We ran PBEsol on HSE06 geometries on the Y–W complex (YHf–WHf) in ordered Hf$_{0.5}$Zr$_{0.5}$O$_2$ in Pc, No. 7 (polar o-phase, alternating Hf and Zr (001) layers, charge state -1, total spin S = 1, near-C1 point symmetry) and found that its sum of Hf atomic spin populations is 0.04 electrons, its sum of O atomic spin populations is 0.47 electrons, its sum of W atomic spin populations is 1.38 electrons, its sum of Y atomic spin populations is 0.00 electrons and its sum of Zr atomic spin populations is 0.11 electrons. We ran DD-PBE0 on HSE06 geometries on Lu on Hf's site next to Sn on Hf's site in monoclinic HfO2 in P21/c (charge 0, spin 1/2, about C1 symmetry) and found that its sum of Hf atomic spin populations is -0.02 electrons, its sum of Lu atomic spin populations is 0.01 electrons, its sum of O atomic spin populations is 1.02 electrons and its sum of Sn atomic spin populations is -0.01 electrons.